DFT results

The (11-20) surface of InB3N4 (space group P3m1) (4.1 Å film) was studied in r2SCAN+SOC, where its conduction band minimum below the vacuum level equals 4.43 eV.
A (010)-oriented surface of GaZnCuSe3 (space group No. 8) (4.0 Å slab) was studied in LDA, where its conduction band minimum below the vacuum level equals 3.67 eV.
A (001)-oriented surface of MgCaGe (space group No. 62) (16.6 Å slab) was studied in HSE06, where its conduction band minimum below the vacuum level equals 2.28 eV.
A (100)-oriented surface of BaSbO2Cl (space group No. 63) (11.6 Å slab) was studied in sX-LDA, where its conduction band minimum below the vacuum level equals 3.30 eV.
Within HSEsol, the (010) surface of Ba2SbSnP (space group P21/m) (9.2 Å film) is found to have a conduction band minimum below the vacuum level of 2.52 eV.
Within LDA, a (001)-oriented surface of SnMgSi2O6 (space group No. 15) (10.3 Å slab) is found to have a conduction band minimum below the vacuum level of 3.12 eV.
Within PBEsol, a (010)-oriented surface of InSeO3F (space group No. 2) (12.4 Å slab) is found to have a conduction band minimum below the vacuum level of 4.47 eV.
Within rev-vdW-DF2, a sheet of PdSeS (space group P3m1) (1 layer) (remark: doubtful) is found to have a conduction band minimum below the vacuum level of 4.82 eV.